{"compound": "orthorhombic InGaP2", "space_group": "Cmmm", "system": "at 6 GPa", "method": "r2SCAN+D3(BJ)", "ε(0)": 11}